DFT results

With PET-OMat-S (machine-learned potential), we obtain for Sc3In3Sb2Se4 in P-1 an enthalpy of formation of -0.86 eV/atom.